Computed values

compound; symmetry; system; functional; remark; result
C15 Co2Ti; Fd-3m; Co-site Pt (PtCo), 1 in 16; r²SCAN; -; electronic DOS in a window of about ±0.4 eV centered on the Fermi energy 1.329 states/eV per atom
Al3Cu4; R3m; -; GGA-PBEsol; doubtful; electronic DOS in a window of about ±0.4 eV centered on the Fermi energy 0.275 states/eV per atom
PdRh2Ru; P4/mmm; Ru-site Au (AuRu), 1 in 8; GGA-PBEsol; -; electronic DOS in a window of about ±0.4 eV centered on the Fermi energy 1.188 states/eV per atom
AgTi4C3; P63/mmc; -; HSE; -; "electronic DOS in a window of about ±0.4 eV centered on the Fermi energy 0.320 states/eV per atom; arithmetic mean of the Voigt and Reuss shear moduli 94.59 GPa; aggregate Young's modulus Y (VRH) 239.9 GPa; C11 402.4 GPa; C12 103.4 GPa; C13 64.70 GPa"
Sc2Y2Ge2N; I4/mmm; -; HSE; -; electronic DOS in a window of about ±0.4 eV centered on the Fermi energy 0.512 states/eV per atom
AlCuMg14; P-6m2; neutral missing Mg atom (VMg) (next to 2 Al and 10 Mg), 48-atom cell; MS0; -; electronic DOS in a window of about ±0.4 eV centered on the Fermi energy 0.328 states/eV per atom
Sc6N5; C2/m; neutral missing N atom (VN) (site 3 of 3), 33-atom cell; HSE; -; electronic DOS in a window of about ±0.4 eV centered on the Fermi energy 0.230 states/eV per atom
Cu3Pt2Ba; P6/mmm; -; r2SCAN+SOC; -; electronic DOS in a window of about ±0.4 eV centered on the Fermi energy 0.402 states/eV per atom